Computed values

| Compound | System | Theory | Remark | Result |
|---|---|---|---|---|
| N substituting for O near the a-HfO2/a-In3GaZn2O8 interface | distance to interface 1 = 0.5 Å, in a-In3GaZn2O8, nearest neighbors 1 × Ga, 1 × Hf, 1 × Zn | TASK | one site in one model; a metastable level in HSE06; the glass itself may hold the carrier; includes a wider rearrangement of the stack; not converged with the cell's size; its depth differs with its charge; the same calculation in HSE06 missed its lab check | transition level above valence band of amorphous In3GaZn2O8 (+5/+4) 1.14 eV; transition level above valence band of amorphous In3GaZn2O8 (+4/+3) 0.14 eV |
| extra O atom at an interstitial site near the amorphous Al2O3/amorphous In3GaZn2O8 interface | z = 5.0 Å into a-Al2O3 (z = 0 at interface 2), bonding neighbors: q = 0, 2 Al + 1 O, and q = -2, 3 Al | HSE06 hybrid DFT | one site in one model; its depth differs with its charge; this method missed its lab check | transition level above valence band of amorphous In3GaZn2O8 (0/-2) 1.55 eV; transition level below conduction band of amorphous In3GaZn2O8 (0/-2) 0.71 eV; transition level above valence band of amorphous Al2O3 (0/-2) 1.81 eV; transition level below conduction band of amorphous Al2O3 (0/-2) 3.62 eV |